{"compound": "Zr6TiBi2", "space_group": "P-62m, #189", "method": "r2SCAN meta-GGA", "colour CIELAB (L*)": 78, "colour CIELAB (a*)": 3, "colour CIELAB (b*)": 6, "colour CIELAB (C*)": 6}
{"compound": "TiVMoPt", "space_group": "F-43m, #216", "method": "r2SCAN meta-GGA", "colour CIELAB (L*)": 84, "colour CIELAB (a*)": -3, "colour CIELAB (b*)": 0.00, "colour CIELAB (C*)": 3}
{"compound": "Y3NiAl5", "space_group": "P-62m", "method": "r2SCAN meta-GGA", "colour CIELAB (L*)": 78, "colour CIELAB (a*)": 0.00, "colour CIELAB (b*)": 4, "colour CIELAB (C*)": 4}
{"compound": "Sc4GaC2Bi", "space_group": "P-6m2", "method": "r2SCAN meta-GGA", "colour CIELAB (L*)": 75, "colour CIELAB (a*)": -1, "colour CIELAB (b*)": 8, "colour CIELAB (C*)": 8}
{"compound": "BaAu2Zn9", "space_group": "I4_1/amd, #141", "method": "r2SCAN meta-GGA", "colour CIELAB (L*)": 85, "colour CIELAB (a*)": -2, "colour CIELAB (b*)": 1, "colour CIELAB (C*)": 2}
{"compound": "TiW3P4", "space_group": "Pm, #6", "method": "r2SCAN meta-GGA", "colour CIELAB (L*)": 76, "colour CIELAB (a*)": 2, "colour CIELAB (b*)": 5, "colour CIELAB (C*)": 6}
{"compound": "Ca2Pd2As", "space_group": "Immm, #71", "method": "r2SCAN meta-GGA", "colour CIELAB (L*)": 76, "colour CIELAB (a*)": -2, "colour CIELAB (b*)": 9, "colour CIELAB (C*)": 10}
{"compound": "BaPdP", "space_group": "P2_13, #198", "method": "r2SCAN meta-GGA", "colour CIELAB (L*)": 70, "colour CIELAB (a*)": 5, "colour CIELAB (b*)": 6, "colour CIELAB (C*)": 8}